According to DFT-r2SCAN, the (131) surface of Sn5Te6 in C2/m has a γ_surf of 0.2 J/m^2.

At the DFT-r2SCAN level, the Ba2InSbSe5 (110) surface in Cmc2_1 (remark: perhaps lowered by a distortion) shows a γ_surf of 0.4 J/m^2.

According to DFT-r2SCAN, the Mg3In2Se6 (010) surface in C2/m has a γ_surf of 0.3 J/m^2.

At the r2SCAN+rVV10 level, the Pb2IClF2 (001) surface in P4mm shows a γ_surf of 0.2 J/m^2.

According to DFT-r2SCAN, the DySnSbO6 (2-1-12) surface in P312 has a γ_surf of 1.3 J/m^2.

According to DFT-r2SCAN, the Fe2CuGe2 (012) surface in Pmma has a γ_surf of 1.6 J/m^2.

At the DFT-r2SCAN level, the Sr2Al6O11 (001) surface in Pnnm shows a γ_surf of 1.7 J/m^2.

According to DFT-r2SCAN, the Li2Tl2GeTe4 (010) surface in Fmm2 has a γ_surf of 0.1 J/m^2.

According to DFT-r2SCAN, the Cu2CdSiTeSe3 (010) surface in Cm has a γ_surf of 0.5 J/m^2.

At the DFT-r2SCAN level, the Ta6O (11-2) surface in C2/m shows a γ_surf of 2.7 J/m^2.

According to r2SCAN+U, the (010) surface of NiMnO2F2 in P2/c has a γ_surf of 0.8 J/m^2.

At the DFT-r2SCAN level, the Sr3Lu4O9 (02-27) surface in R3 shows a γ_surf of 1.2 J/m^2.